DFT results

monoclinic RuP4 by r2SCAN shifted to the HSE06 gap → index of refraction at 589 nm along a principal axis tilted 32° from a 4.08, refractive index n for 589 nm light polarised at 42° to the c axis 4.36, index of refraction along b at a wavelength of 589 nm 4.47
orthorhombic LiCO2Br (space group Pmmn) by r2SCAN+rVV10 shifted to the HSE06 gap → refractive index n along [100] at λ = 589 nm 1.82, index of refraction along b at a wavelength of 589 nm 1.58, refractive index n_c at 589 nm 1.58
monoclinic CsLiSnS2 (space group C2/m) by r2SCAN+rVV10 shifted to the HSE06 gap → refractive index n along [100] at λ = 589 nm 2.30, index of refraction along b at a wavelength of 589 nm 2.43, refractive index at 589 nm normal to the ab plane 2.79
trigonal Pb2SnAs2S6 (space group P-3) by r2SCAN shifted to the HSE06 gap with spin–orbit coupling → index of refraction at 589 nm for light polarized perpendicular to the c-axis 3.18, refractive index n_c at 589 nm 3.36
monoclinic Fe3O2F4 (space group Pm) by r2SCAN+U shifted to the HSE06 gap → index of refraction at 589 nm along a principal axis tilted 35° from a 1.91, refractive index n for 589 nm light polarised at 36° to the c axis 2.14, index of refraction along b at a wavelength of 589 nm 2.29
rhombohedral BaNiCr2O8 (space group R-3) by r2SCAN+U shifted to the HSE06 gap → index of refraction at 589 nm for light polarized perpendicular to the c-axis 2.31, refractive index n_c at 589 nm 2.22
orthorhombic Sr3In2As4 (space group Pnnm) by r2SCAN+rVV10 shifted to the HSE06 gap → refractive index n along [100] at λ = 589 nm 3.32, index of refraction along b at a wavelength of 589 nm 3.62, refractive index n_c at 589 nm 3.79
tetragonal CsCaI2Cl (space group P4/mmm) by r2SCAN shifted to the HSE06 gap with spin–orbit coupling → index of refraction at 589 nm for light polarized perpendicular to the c-axis 1.85, refractive index n_c at 589 nm 1.79
rhombohedral CsBiMn2Br8 (space group R32) by r2SCAN+U+rVV10 shifted to the HSE06 gap → index of refraction at 589 nm for light polarized perpendicular to the c-axis 2.04, refractive index n_c at 589 nm 2.16
triclinic NaNbAs2O7 (space group P1) by r2SCAN shifted to the HSE06 gap → refractive index at 589 nm in a direction 37° from the b axis 1.84, index of refraction at 589 nm along a principal axis tilted 34° from a 1.97, refractive index n for 589 nm light polarised at 40° to the c axis 2.00
orthorhombic Sr2OIF (space group Cmme) by r2SCAN+rVV10 shifted to the HSE06 gap → refractive index n along [100] at λ = 589 nm 1.90, index of refraction along b at a wavelength of 589 nm 1.83, refractive index n_c at 589 nm 1.89
Bi2SnSe4 (space group Cmcm) by r2SCAN shifted to the HSE06 gap with spin–orbit coupling → refractive index n along [100] at λ = 589 nm 4.39, index of refraction along b at a wavelength of 589 nm 4.89, refractive index n_c at 589 nm 4.48
trigonal Cs2PdIrO6 (space group P-3m1) by r2SCAN shifted to the HSE06 gap → index of refraction at 589 nm for light polarized perpendicular to the c-axis 2.34, refractive index n_c at 589 nm 3.53
CuGaI2Br2 (space group C2) by r2SCAN+rVV10 shifted to the HSE06 gap → index of refraction at 589 nm along a principal axis tilted 5° from a 2.10, index of refraction along b at a wavelength of 589 nm 2.16, refractive index at 589 nm approximately along c* 2.18
rhombohedral Na2TlBiCl6 (space group R3) by r2SCAN+rVV10 shifted to the HSE06 gap → index of refraction at 589 nm for light polarized perpendicular to the c-axis 1.96, refractive index n_c at 589 nm 1.94
trigonal AsTeAt (space group P3m1) by r2SCAN+rVV10 shifted to the HSE06 gap → index of refraction at 589 nm for light polarized perpendicular to the c-axis 5.21, refractive index n_c at 589 nm 5.52